Simulation summary

| Compound | Case | Method | Remark | ΔG of the product complex vs. separated reactants (25 °C) [kJ/mol] |
|---|---|---|---|---|
| the aqueous cleavage of the Si-Si bond of Si(SiH3)2(OH)-SiH3 (a cluster model of silicon) by OH⁻ | no further explicit waters, etchant at 1 mol/L, associative path | r2SCAN-D4/SMD//B3LYP-D4 | this method missed its lab check; with so few waters the separated reactants lie too high, so the etchant seems too reactive | -122.9 |
| rupture of the Si–N linkage upon H$_2$F$_3$⁻ attack on Si(NH$_2$)(OH)$_2$–NHSiH$_3$ (a molecular model of silicon nitride) in aqueous media | 3 added explicit waters, c(etchant) = 1 mol/L, along the associative path | ωB97M-V/C-PCM//B3LYP-D4 | this method missed its lab check | -66.0 |
| cleavage of the Si–Si bond in the Si cluster model Si(SiH$_3$)$_3$-SiH$_3$ by aqueous NH$_2$O⁻ | 3 added explicit waters, c(etchant) = 1 mol/L, along the associative path | r2SCAN-D4/SMD//B3LYP-D4 | this method missed its lab check | -23.5 |
| aqueous-phase rupture of the Si–N linkage in Si(CH$_3$)(NH$_2$)$_2$-NHSiH$_3$, a cluster mimicking SiCN, by HF$_2$⁻ in the presence of NH$_4$⁺ | associative mechanism, 3 additional explicit waters, preformed etchant complex at 1 mol/L | r2SCAN-D4/SMD//B3LYP-D4 | this method missed its lab check | -50.5 |
| cleavage of the Mo–O bond by aqueous HF$_2$⁻ in the MoO$_2$(OH)-OMoO$_2$OH cluster model of MoO$_3$ | plus 3 explicit H2O, etchant conc. 1 M, route beginning with attachment of the incoming group to the metal | r2SCAN-D4/SMD//B3LYP-D4 | this method missed its lab check; includes the metal's uptake of water; the metal may hold too few waters; forms with a further bridge, which can be much lower, were left out | -51.0 |
| the aqueous cleavage of the Si-N bond of Si(NH2)3-NH2 (a cluster model of silicon nitride) by F⁻ | 2 further explicit waters, etchant at 1 mol/L, associative path | LC-ωPBE-D3(BJ)/SMD//B3LYP-D4 | this method missed its lab check | 7.0 |
| the aqueous cleavage of the Sc-O bond of Sc(OH)2(H2O)-OSi(OH)3 (a cluster model of a silicate of Sc) by H3PO4 | 3 further explicit waters, etchant at 1 mol/L, a path on which the metal first binds the new group | PBE0-D3(BJ)/SMD//B3LYP-D4 | this method missed its lab check; includes the metal's uptake of water; the metal may hold too few waters; forms with a further bridge, which can be much lower, were left out | -81.6 |
| W–O bond-breaking step in the wet etching of WO$_3$ (modeled by the WO$_2$(OH)-OWO$_2$OH cluster) by CH3COOH(aq) | plus 3 explicit H2O, etchant conc. 1 M, route beginning with attachment of the incoming group to the metal | ωB97M-V/C-PCM//B3LYP-D4 | this method missed its lab check; includes the metal's uptake of water; the metal may hold too few waters; forms with a further bridge, which can be much lower, were left out | -59.5 |
| aqueous cleavage of the Ge-Ge bond of Ge(OGeH3)3-GeH3 (a cluster model of germanium under its native oxide) by F⁻ | 3 added explicit waters, c(etchant) = 1 mol/L, along the associative path | LC-ωPBE-D3(BJ)/SMD//B3LYP-D4 | this method missed its lab check | 27.3 |
| aqueous-phase scission of the indium–arsenic bond in InCl$_2$(H$_2$O)-AsH$_2$ (a molecular model for InAs) by H$_3$PO$_4$ | plus 3 explicit H2O, etchant conc. 1 M, route beginning with attachment of the incoming group to the metal | ωB97M-V/C-PCM//B3LYP-D4 | this method missed its lab check; includes the metal's uptake of water; the metal may hold too few waters | -4.3 |
| the aqueous cleavage of the Si-N bond of Si(NH2)3-NH2 (a cluster model of silicon nitride) by acid hydrolysis with H3O⁺ | 4 further explicit waters, etchant at 1 mol/L, associative path | LC-ωPBE-D3(BJ)/SMD//B3LYP-D4 | this method missed its lab check | -136.9 |
| aqueous cleavage of the Si-Si bond of SiF$_2$-Si on an edge of a ten-atom silicon cage capped with H, as on a (100) face (a cluster model of silicon), by F⁻ with NH$_4$⁺ | associative mechanism, 3 additional explicit waters, preformed etchant complex at 1 mol/L | ωB97M-V/C-PCM//B3LYP-D4 | this method missed its lab check | -109.3 |
| Si–N bond-breaking reaction of Si(OH)$_2$F-NHSiH$_3$ (a cluster representing silicon nitride) with F⁻ and NH$_4$⁺ in water | associative mechanism, 3 additional explicit waters, preformed etchant complex at 1 mol/L | PBE0-D3(BJ)/SMD//B3LYP-D4 | this method missed its lab check | -22.6 |
| cleavage by aqueous HCl of the Ge–N bond in a GeF$_3$-NH$_2$ cluster modeling the oxidized surface of germanium nitride | associative mechanism, 3 additional explicit waters, preformed etchant complex at 1 mol/L | r2SCAN-D4/SMD//B3LYP-D4 | this method missed its lab check | -86.7 |
| cleavage of the Mo–O bond by aqueous H$_2$PO$_4$⁻ in the MoO$_2$(OH)-OMoO$_2$OH cluster model of MoO$_3$ | plus 3 explicit H2O, etchant conc. 1 M, route beginning with attachment of the incoming group to the metal | ωB97M-V/C-PCM//B3LYP-D4 | this method missed its lab check; includes the metal's uptake of water; the metal may hold too few waters; forms with a further bridge, which can be much lower, were left out | -64.5 |
| cleavage of the Ge–Ge bond in the Ge cluster model GeH$_2$(GeH$_3$)-GeH$_3$ by aqueous HF$_2$⁻ | 4 extra explicit H2O, [etchant] = 1 M, direct route, no adduct | ωB97M-V/C-PCM//B3LYP-D4 | this method missed its lab check; a structure keeps a stray imaginary mode | 34.8 |